- amorphous SiO2 with 4.1×10¹⁴ OH/cm², reaction [C2F3O2]* + Ru(EtCp)2 → EtCp* + [C2F3O2]Ru(EtCp) (Ru(EtCp)2 = bis(ethylcyclopentadienyl)ruthenium) at a full inhibitor layer of CF3COOH (bound by CF3COOH + OH* → C2O2F3* + H2O; 3.4 per nm²), 1.45 nm² cell, gas at 10 Pa: transition-state theory on HSE06-D3(BJ)//r²SCAN+rVV10 (remark: not checked against measurements; from a constrained structure, not a true saddle; one patch of a glass that a learned potential made; the slab has a lower form; with estimated vibrations) log10 kr (reverse reaction, kr in s⁻¹) at 250 °C 7.0, log10 of the reaction probability per surface collision at 250 °C -38.1
- the gas-phase ion-pair formation e⁻ + CF3CO → CF3C⁺ (rearranged) + O⁻ + e⁻, parent molecule: trifluoroacetyl radical: ωB97M-V//ωB97X-D3(BJ) (remark: not checked against measurements) thermochemical threshold at 0 K 14.95 eV
- amorphous InGaZnO4, O atom (bonded to 3 Ga; 3.35 Å from the defect) at interstitial H (charge -1; as H on metal; nearest metals In at 1.8 Å, Zn at 2.0 Å, Ga at 2.9 Å, Ga at 3.0 Å and Ga at 3.2 Å): HSE06 on r²SCAN geometries (remark: such values missed their lab check; a learned potential made the glass; usually not the lowest form at this charge; includes a lasting rearrangement of the glass) ¹⁷O quadrupolar coupling constant C_Q 4.13 MHz
- gas-phase protolysis SiH3N(CH3)2 + HCOOH → SiH2(N(CH3)2)(OCHO) + H2: transition-state theory with Eckart tunneling on ωB97M-V//ωB97X-D3(BJ) (remark: this method missed its lab check on rates) log₁₀ reaction probability per collision (100 °C, high-pressure limit) -17.8, log₁₀ reaction probability per collision (200 °C, high-pressure limit) -15.4, log₁₀ reaction probability per collision (300 °C, high-pressure limit) -13.7, log₁₀ reaction probability per collision (400 °C, high-pressure limit) -12.5
- gas-phase DEA reaction IrOBr4 + e⁻ → IrBr4⁻ + O: r²SCAN-D4//ωB97X-D3(BJ) (remark: not checked against measurements) thermochemical threshold at 0 K -0.60 eV
- F-Si(100) surface (2×1, 1 F on each dimer atom), etch step (*Si)SnF3 + HF(g) → *SiH + SnF4(g) (HF breaking the last Sn-Si back bond; once the site has reacted with 2 F2; Sn in place of the reacting Si atom), 1.18 nm² cell: transition-state theory on r²SCAN+rVV10 (remark: this method missed its lab check on barriers) log10 of the reaction rate per free site in s⁻¹ from the gas phase at 1 Torr and 25 °C -19.3, log10 of the reaction rate per free site in s⁻¹ from the gas phase at 1 Torr and 250 °C -9.9, log10 of the reaction rate per free site in s⁻¹ from the gas phase at 1 Torr and 600 °C -4.8, log10 of the rate constant in s⁻¹ for reaction from the adsorbed state at 25 °C -16.9, log10 of the rate constant in s⁻¹ for reaction from the adsorbed state at 250 °C -4.3, log10 of the rate constant in s⁻¹ for reaction from the adsorbed state at 600 °C 2.4
- Sc adsorbed on free-standing single-layer 2H-WSe2: dielectric-dependent range-separated hybrid r²SCAN most stable charge state for EF at midgap 1 e, highest thermodynamically stable charge state 2 e, stable charge state, min. 0.00 e
- cleavage of the Rh(PF3)–PF3 bond in gas-phase Rh(PF3)2: B2GP-PLYP-D3(BJ)//ωB97X-D3(BJ) (remark: not checked against measurements) bond dissociation energy at 0 K 1.61 eV
- bare (0001) face of ruthenium, reaction C2H3O2* → CH3* + CO2 at a full inhibitor layer of acetic acid (bound by AcOH → C2H3O2* + ½ H2; 7.6 per nm²), 1.57 nm² cell: optB88-vdW//r²SCAN+rVV10 (remark: r2SCAN+rVV10 missed its lab check on layers' densities and losses; other bonds change too; the gaseous product is hardly bound there) reaction energy to the adsorbed products 3.09 eV
- gas-phase ion-pair formation e⁻ + In(NEtMe)3 → In(NEtMe)2⁻ + NEtMe⁺ (rearranged) + e⁻: B2GP-PLYP-D3(BJ)//ωB97X-D3(BJ) (remark: not checked against measurements) thermochemical threshold at 0 K 5.56 eV
- m-hafnium(IV) oxide, Si-Sn pair (Si_Hf–Sn_Hf), charge 0, atom: O with 1 Si at 1.67 Å, 1 Sn at 2.07 Å and 1 Hf at 2.11 Å, 1.7 Å from the defect: PBEsol ΔSCF on r²SCAN geometries (remark: such values missed their lab check) O 1s core-level shift relative to the same site in the perfect crystal 1.12 eV, O 1s core-level binding energy shift relative to the average over O sites in the perfect crystal 0.89 eV
- bare Cu(111), N atom (bonded to 2 C and Si) of intact adsorbed SiH3(NiPr2), coverage 1.14 per nm²: RPBE ΔSCF on r²SCAN+rVV10 geometries (remark: not checked against measurements; at best metastable, as a reacted form is lower) chemical shift of the nitrogen 1s binding energy relative to nitrogen bound to 2 C and Si in SiH3(NiPr2) vapour, after adding the work function that the surface has before adsorption -0.88 eV
- amorphous Al2O3 with 7.2×10¹⁴ OH/cm², reaction [C2F3O2]* + Mo(CO)6 → [C2F3O2]Mo(CO)5* + CO at a full inhibitor layer of CF3COOH (bound by CF3COOH + OH* → C2O2F3* + H2O; 3.6 per nm²), 1.11 nm² cell: optB88-vdW//r²SCAN+rVV10 (remark: not checked against measurements; an unconfirmed saddle; one patch of a glass that a learned potential made; the slab has a lower form) transition-state energy relative to the separated reactants 0.74 eV, ETS − EIS, with the adsorbed state as initial state (IS) 1.53 eV
- adsorbate-free Pt (111) facet, C atom (in C8H10O2Ru; bonded to O and Ru, and to Pt of the surface; one of 2 alike) of the adsorbed product of the step Ru(dmbd)(CO)3 → Ru(dmbd)(CO)2* + CO* (dmbd = 2,3-dimethylbutadiene), coverage 0.94 per nm²: RPBE ΔSCF on r²SCAN+rVV10 geometries (remark: its lab check passed, but had no case like this; the program warned about the relaxation's electronic state; the product may have lower forms) C 1s binding energy (referenced to the Fermi level, calibrated to one measured line) 285.71 eV
- amorphous InZnO_x (In/Zn = 2/1), O atom (bonded to 2 In and 2 Zn; 3.06 Å from the defect) at an O vacancy (charge 0; the missing O was bonded to 2 In and 2 Zn; nearest metals In at 1.7 Å, Zn at 2.2 Å, In at 2.4 Å, Zn at 2.6 Å and Zn at 3.3 Å): DFT (r2SCAN) (remark: such values missed their lab check; a learned potential made the glass) ¹⁷O quadrupolar coupling constant C_Q 2.44 MHz, quadrupolar asymmetry parameter ηQ 0.34
- rhenium (space group No. 194), growth-type intrinsic stacking fault (I1) on (0001): DFT (r2SCAN) (remark: not checked against measurements) planar fault energy 44.3 mJ/m², unrelaxed fault energy 54.5 mJ/m²